Computed values

Rb₄P₂O₇ [P6₃/mmc, no. 194] by DFT-r2SCAN => effective hole mass parallel to the ab plane 3.5 mₑ
Nd2MgSnO6 [P21/c] by DFT-r2SCAN => hole effective mass along b 4.7 mₑ, hole effective mass at 20° from [101] 5.9 mₑ, hole effective mass at 15° from [101̄] 6.8 mₑ
CaYCuTeS₂ [Cmcm, no. 63] by DFT-r2SCAN => hole effective mass along a 0.20 mₑ, hole effective mass along the c axis 1.3 mₑ, hole effective mass along b 7.8 mₑ
Mg₂MnBr₆ [P3̄1m, no. 162] by r²SCAN+U+rVV10 => effective hole mass parallel to the ab plane 6.5 mₑ, hole effective mass along the c axis 42 mₑ